Task: estimate the r²SCAN result for BaSi4O9 (space group P-6c2).
Answer: band gap's slope at 300 K (by vibrations at a fixed lattice) -0.70 meV/K, band gap's zero point shift (by vibrations at a fixed lattice) -614 meV and band gap's shift at 300 K (by vibrations at a fixed lattice) -735 meV

Task: estimate the r²SCAN result for zircon-type ScPO4.
Answer: band gap's slope at 300 K -0.68 meV/K, band gap's zero point shift -765 meV, band gap's shift at 300 K -861 meV, band gap's change from 0 to 300 K -96 meV and mean electronic permittivity 3.50

Task: estimate the r²SCAN result for AgScSe2 (space group P212121).
Answer: band gap's slope at 300 K -0.20 meV/K, band gap's zero point shift -70 meV, band gap's shift at 300 K -104 meV, band gap's change from 0 to 300 K -34 meV and mean electronic permittivity 9.60

Q: What does r²SCAN give for Rb6AlSb3 (space group P21/m) (remark: The slope is steeper than 3 meV/K, far beyond any that we have tested, so it's doubtful; By 300 K the gap moves by over half of itself, which is too much for a theory of second order)?
A: The band gap's slope at 300 K (by thermal expansion) is -0.22 meV/K, the band gap's zero point shift (by thermal expansion) is -12 meV and the band gap's shift at 300 K (by thermal expansion) is -74 meV.

Task: estimate the r²SCAN result for MoMg3O6 (space group R3, no. 146).
Answer: band gap's slope at 300 K (by vibrations at a fixed lattice) -0.87 meV/K, band gap's zero point shift (by vibrations at a fixed lattice) -704 meV and band gap's shift at 300 K (by vibrations at a fixed lattice) -825 meV

Q: What does r²SCAN give for ordered Ga0.25Al0.75N (space group Pmn2_1, no. 31)?
A: The band gap's slope at 300 K is -0.45 meV/K, the band gap's zero point shift is -395 meV, the band gap's shift at 300 K is -459 meV, the band gap's change from 0 to 300 K is -64 meV and the mean electronic permittivity is 4.50.

Q: What does r²SCAN give for CoSb2-type IrN2?
A: The band gap's slope at 300 K (by vibrations at a fixed lattice) is -0.20 meV/K, the band gap's zero point shift (by vibrations at a fixed lattice) is -87 meV and the band gap's shift at 300 K (by vibrations at a fixed lattice) is -121 meV.

Q: What does r²SCAN give for InAlN2 (space group Pmc21)?
A: The band gap's slope at 300 K (by vibrations at a fixed lattice) is -0.30 meV/K, the band gap's zero point shift (by vibrations at a fixed lattice) is -195 meV and the band gap's shift at 300 K (by vibrations at a fixed lattice) is -245 meV.

Q: What does r²SCAN give for wurtzite-derived MoZn3N4?
A: The band gap's slope at 300 K (by thermal expansion) is -0.02 meV/K, the band gap's zero point shift (by thermal expansion) is -7 meV and the band gap's shift at 300 K (by thermal expansion) is -11 meV.

Task: estimate the r²SCAN result for paracostibite (CoSbS).
Answer: band gap's slope at 300 K -0.23 meV/K, band gap's zero point shift -42 meV, band gap's shift at 300 K -87 meV, band gap's change from 0 to 300 K -45 meV and mean electronic permittivity 21.90

Task: estimate the r²SCAN result for ordered Hf0.25Ti0.75O2 (space group P-1, no. 2).
Answer: band gap's slope at 300 K (by vibrations at a fixed lattice) -0.88 meV/K, band gap's zero point shift (by vibrations at a fixed lattice) -626 meV and band gap's shift at 300 K (by vibrations at a fixed lattice) -786 meV

Task: estimate the r²SCAN result for LN-type SnZnO3.
Answer: band gap's slope at 300 K (by vibrations at a fixed lattice) -0.63 meV/K, band gap's zero point shift (by vibrations at a fixed lattice) -384 meV and band gap's shift at 300 K (by vibrations at a fixed lattice) -489 meV

Q: What does r²SCAN give for ZrGeO4 (space group I4_1/a, no. 88)?
A: The band gap's slope at 300 K (by thermal expansion) is -0.09 meV/K, the band gap's zero point shift (by thermal expansion) is -40 meV and the band gap's shift at 300 K (by thermal expansion) is -53 meV.

Task: estimate the r²SCAN result for Al2SrSe4 (space group Cccm, no. 66).
Answer: band gap's slope at 300 K -0.64 meV/K, band gap's zero point shift -140 meV, band gap's shift at 300 K -272 meV, band gap's change from 0 to 300 K -132 meV and mean electronic permittivity 5.00

Task: estimate the r²SCAN result for PbSbO2I (space group Cmcm).
Answer: band gap's slope at 300 K (by vibrations at a fixed lattice) -0.46 meV/K, band gap's zero point shift (by vibrations at a fixed lattice) -191 meV and band gap's shift at 300 K (by vibrations at a fixed lattice) -273 meV

Q: What does r²SCAN give for beta-InSe?
A: The band gap's slope at 300 K (by vibrations at a fixed lattice) is -0.35 meV/K, the band gap's zero point shift (by vibrations at a fixed lattice) is -46 meV and the band gap's shift at 300 K (by vibrations at a fixed lattice) is -128 meV.